Computed values

GGA-PBEsol predicts that an atomically thin sheet of WReS2Se2 (remark: doubtful) has a vacuum work function of 4.54 eV.
LDA predicts that an atomically thin sheet of Zr2Te3Se has a vacuum work function of 5.16 eV.
WC predicts that a sheet of HfSnSe4 has a vacuum work function of 5.81 eV.
rSCAN predicts that a sheet of TaSnS3Se (+4% biaxial strain in its plane) (remark: doubtful) has a vacuum work function of 5.65 eV.
LDA gives an atomically thin sheet of HfNbS4 (ε_biax = -2% in plane) a vacuum work function of 5.66 eV.
rVV10 gives a sheet of C (+1.5% biaxial strain in its plane) (remark: doubtful) a vacuum work function of 4.42 eV.
LDA gives an atomically thin sheet of PbGeCTe (ε_biax = +2% in plane) (remark: doubtful) a vacuum work function of 3.79 eV.
GGA-PBEsol gives an atomically thin sheet of TaWS4 a vacuum work function of 5.87 eV.